With PET-OMAD-S (machine-learned potential), we obtain for Al4PAs3 in Amm2 (at 2 GPa) a mean atomic volume of 21.7 Å3/atom.
With PET-OMat-S (machine-learned potential), we obtain for AgTlSSe in I212121 (remark: without LO-TO splitting) a highest Γ-point phonon frequency of 236 1/cm.
With DFT (PBEsol), we obtain for S<sub>2</sub>Sn in Fd-3m, cubic (uniaxial strain ε = -2.4% along [001]) a softest optical mode frequency at q = 0 (negative if unstable) of 55.84 1/cm.
Calculations on Co<sub>10</sub>NbTa in C2/m, monoclinic with PBEsol+SOC yield a calculated band gap of 0.00 eV.
Calculations on BaF<sub>6</sub>Ge in Fm-3m, cubic with SCAN+rVV10 yield a calculated band gap of 7.16 eV.
Calculations on BaCu4P2 in R-3m with optB88-vdW yield a mean atomic volume of 17.0 Å3/atom.
Calculations on CuIrNi in P3m1, trigonal with MACE-MPA-0 (machine-learned potential) yield a mean atomic volume of 12.7 Å3/atom.
With DFT (PBEsol), we obtain for C<sub>4</sub>WZr<sub>3</sub> in Amm2, orthorhombic an incompressibility of 180 GPa.
Calculations on Be<sub>2</sub>N<sub>3</sub>P in Cmc2<sub>1</sub>, orthorhombic with G0W0+BSE yield a real part of the complex refractive index at 589 nm with excitonic effects of 2.067.
Calculations on BaCaCu<sub>2</sub>P<sub>2</sub> in P-3m1, trigonal with DFT (PBEsol) yield a mean density of states in a window of roughly ±0.2 eV centred on E<sub>F</sub> of 0.205 states/eV per atom, a Voigt–Reuss–Hill shear modulus of 46.76 GPa, an isotropic Young's modulus in the Voigt–Reuss–Hill (VRH) scheme of 115.8 GPa, an elastic modulus C<sub>11</sub> of 157.4 GPa, an elastic modulus C<sub>12</sub> of 38.33 GPa and an elastic modulus C<sub>13</sub> of 47.26 GPa.
Calculations on AgSb<sub>3</sub>Sn<sub>2</sub> in Cc, monoclinic with r2SCAN meta-GGA (remark: doubtful: it includes the strain energy of another functional's geometry) yield a formation energy per atom of 0.03 eV atom⁻¹.
Calculations on AgLaO<sub>3</sub> in Ama2, orthorhombic with HLE16 (remark: doubtful) yield a CBM effective mass of 3.76 m0.